First-principles data

| Compound | Symmetry | System | Theory | Shortest H-Ru interatomic distance [Å] |
|---|---|---|---|---|
| hexagonal Ru | P63/mmc | substitutional-interstitial Si-H pair (Si on the Ru site), supercell of 96 sites, pair distance 3.55 Å, 2 shared host neighbours, H with 6 neighbouring Ru | r2SCAN | 1.92 |